Computed values

We ran rev-vdW-DF2 on an ordered monolayer of the phosphonic acid C6H6F9O3P (R-PO(OH)2 → RPO3H* + H*, R = 1H,1H,2H,2H-perfluorohexyl, H* on a surface anion) on bare rutile SnO2(110) (1.86 molecules per nm², 2 per cell) (remark: sensitive to the slab's thickness; protons moved, so the layer isn't quite the equation's product) and found that its number of gauche bonds in the tails is 1 per cell, its mean number of bonds to the surface is 2 per molecule and its mean bond length from the molecule's O to the surface's Sn is 2.06 Å.

When CH3I on the (111) surface of platinum is calculated with rev-vdW-DF2, the zero-point energy change on adsorption is 0.02 eV, the net Bader charge on the adsorbate is 0.35 e, the work function change on adsorption (one adsorbate per 1.29 nm²) is -0.94 eV and the highest harmonic wavenumber of the adsorbate is 3098 cm-1.

When a Zn atom (bonded to 4 O; 2.07 Å from the defect) at an O vacancy (charge +2; the missing O was bonded to 4 Zn; nearest metals Zn at 2.0 Å, Zn at 2.1 Å, Zn at 2.1 Å, Zn at 2.3 Å and Ga at 3.3 Å) in amorphous multicomponent oxide with In, Ga and Zn cations in a mole ratio of 5:1:6 is calculated with LAK on r2SCAN geometries (remark: such values missed their lab check; a learned potential made the glass), the quadrupole coupling C_Q of ⁶⁷Zn is 30.3 MHz.

When the cleavage of the Zr–O bond by H3PO4 in water for the Zr(OH)3-OZr(OH)3 cluster model of ZrO2 (1 further explicit water, etchant at 1 mol/L, an alternative to the lowest path found, a path on which the metal first binds the new group) is calculated with r2SCAN-D4/SMD//B3LYP-D4 (remark: this method missed its lab check; the metal has fewer neighbors than in many solids, so may react far more easily than its film; the metal may hold too few waters; ωB97M-V's barriers on metals are below measured ones; forms with a further bridge, which can be much lower, were left out), the Gibbs energy barrier at 25 °C (largest rise from the reactants or any minimum reached first) is 53.3 kJ/mol.

We ran r2SCAN+rVV10 on a C atom (in C5H7O2; bonded to 3 H and C; one of 2 alike) of the adsorbed product of the step Cu(acac)2 → Cu(acac)* + acac* on clean (111) surface of rhodium (coverage 1.01 per nm²) (remark: the product may have lower forms) and found that its shortest bond length C-H is 1.09 Å, its longest bond length C-H is 1.10 Å, its bond length C-C is 1.51 Å and its height above the adsorbate-free surface's top heavy atom is 3.1 Å.

We ran RPBE on r2SCAN geometries on a substitutional vanadium impurity at the nickel site in Ni3Si (trinickel silicide) (#221) (remark: not checked against measurements) and found that its solution energy (against bulk V and bulk Ni) is 0.51 eV.

We ran harmonic transition-state theory on rev-vdW-DF2 on *Mo(CH2CHCH2)4 → *Mo(CH2CHCH2)3(CH2CHCH) + *H on Mo(110) predosed with hydrogen to 11.4 atoms nm⁻² (1.75 nm² cell) (remark: this method missed its lab check on clean surfaces' barriers; any barrier to entering the layer is left out; may be too fast, as any rise to the separated fragments isn't counted) and found that its log10 of the reaction probability per collision from the gas (300 °C, if the layer doesn't block it) is 0.0.

We ran rev-vdW-DF2 on the dissociation of adsorbed SiClN(CH3)2 into adsorbed SiN(CH3)2 and Cl on the Co/Si-terminated CoSi2(110) surface (remark: this method missed its lab check) and found that its activation barrier from the adsorbed reactant is 0.39 eV.

We ran harmonic transition-state theory on optB88-vdW//rev-vdW-DF2 on the reaction Zr(CH3CH(CH2)CH3)Cl3* → ZrCl3* + CH3CH(CH2)CH3* on Al-terminated D023-ZrAl3(110) (remark: the same calculation in rev-vdW-DF2 missed its lab check on barriers) and found that its log10 of the forward rate constant in s⁻¹ (200 °C) is 8.3, its log10 of the forward rate constant in s⁻¹ (300 °C) is 9.4, its log10 of the forward rate constant in s⁻¹ (400 °C) is 10.1 and its log10 of the backward rate constant in s⁻¹ (300 °C, per site at unit coverages) is 11.2.

When one He atom in Sc2O3 glass (at one cell's bottleneck, in a ring of 3 Sc and 3 O atoms, centred 1.82 Å from the nearest atom of the undisturbed glass, closest contact He to O 2.01 Å, at the transition state) is calculated with r2SCAN+rVV10 (remark: a learned potential made the glass), the Bader charge of He is -0.05 e, the largest displacement of an atom of the glass is 0.39 Å and the strain energy of the glass is 0.37 eV.

We ran binary-encounter-Bethe (BEB) theory on Hartree-Fock orbitals with an ωB97M-V threshold on gaseous ScH(OiPr)2 (name: hydridodiisopropoxoscandium) (remark: not checked against measurements) and found that its electron-impact ionization rate coefficient (Maxwellian electrons, kT = 2 eV) is 4.4e-16 m³/s, its electron-impact ionization rate coefficient (Maxwellian electrons, kT = 3 eV) is 3.7e-15 m³/s, its electron-impact ionization rate coefficient (Maxwellian electrons, kT = 5 eV) is 2.6e-14 m³/s and its electron-impact ionization rate coefficient (Maxwellian electrons, kT = 10 eV) is 1.4e-13 m³/s.

We ran LC-ωPBE-D3(BJ)/SMD//B3LYP-D4 on the Si-Si bond-cleavage reaction of Si(OH)3-SiH2PH2 with HF2⁻ in aqueous medium (P-doped Si cluster model) (3 further explicit waters, etchant at 1 mol/L, associative path) (remark: this method missed its lab check) and found that its Gibbs energy of the reactant complex relative to the separated reactants (25 °C) is 14.2 kJ/mol, its Gibbs energy of the first transition state relative to the separated reactants (Si-F forms and H transfer, 25 °C) is 52.1 kJ/mol, its Gibbs energy of the first intermediate relative to the separated reactants (adduct, 25 °C) is 43.0 kJ/mol, its Gibbs energy of the second transition state relative to the separated reactants (Si-Si breaks, 25 °C) is 77.4 kJ/mol, its Gibbs energy of the second intermediate relative to the separated reactants (with the bond broken and a new group on the center, 25 °C) is 51.3 kJ/mol and its Gibbs energy of the product complex relative to the separated reactants (25 °C) is -94.4 kJ/mol.

When TaCl5 on Al-terminated Al3Ta(110) with 3.6 preadsorbed CH3CH(CH2)CH3 per nm² (1.4 nm² cell) is calculated with optB88-vdW//rev-vdW-DF2 (remark: the same calculation in rev-vdW-DF2 missed its lab check on clean surfaces; the layer rearranges into a higher form than its reference, and a lower one may exist), the adsorption energy (negative if bound) is -0.53 eV and the change in adsorption energy from the clean surface (positive if weaker) is 1.80 eV.

When BP (F-43m) (in tension along [110], other stresses relaxed) is calculated with DFT-r2SCAN (remark: past the first instability in r2SCAN), the transverse strain (perpendicular to the load and to [001], at 22.5% tensile strain) is -0.2 %, the transverse strain (perpendicular to the load and to [001], at 25% tensile strain) is -0.2 %, the transverse strain (perpendicular to the load and to [001], at 27.5% tensile strain) is -0.3 %, the transverse strain (perpendicular to the load and to [001], at 30% tensile strain) is -0.3 % and the transverse strain (perpendicular to the load and to [001], at 32.5% tensile strain) is -0.4 %.

When a Ge vacancy near the interface of Al2O3 on Ge(001) (3.3 Å into the Ge from interface 1, the upper (001) face of Ge against Al2O3, at a site bonded to 4 Ge) is calculated with DFT-HSE06 (remark: one site in one model; one charge is only metastable; includes a wider rearrangement of the stack; its rebonding leaves an atom further out short of a bond; not converged with the cell's size; this method missed its lab check), the transition level above valence band of Ge (+1/0) is -0.34 eV, the transition level below conduction band of Ge (+1/0) is 1.00 eV, the transition level above valence band of amorphous Al2O3 (+1/0) is 1.94 eV and the transition level below conduction band of amorphous Al2O3 (+1/0) is 3.49 eV.

When an O atom (bonded to 2 Ga and 1 Zn; 3.39 Å from the defect) at an O vacancy holding two H (charge 0; as two H on metals; the missing O was bonded to 3 Ga; nearest metals Ga at 1.9 Å, Ga at 2.1 Å, Ga at 2.6 Å, Ga at 3.0 Å and Ga at 3.4 Å) in amorphous gallium-zinc oxide (5:1 Ga:Zn) is calculated with DFT-r2SCAN (remark: such values missed their lab check; a learned potential made the glass), the quadrupole coupling C_Q of ¹⁷O is 4.53 MHz and the field-gradient asymmetry η is 0.39.